Simulation summary

r2SCAN gives KIF2 (P63/mmc) a calculated band gap of 2.13 eV.
HSE06 gives BaSrAsI (R3m) (+1.6% biaxial strain in the (11-20) plane) a lowest optical phonon at the zone centre (negative if imaginary) of 43.60 cm⁻¹.